Ta4Nb3 [P6/mmm] ((0001) biaxial strain, ε = -1.2%) was studied in DFT (PBEsol), where its mean atomic volume equals 17.8 A^3/atom.

Within r2SCAN meta-GGA, Ti5InAl4 [P4/mmm] is found to have a mean atomic volume of 16.6 A^3/atom.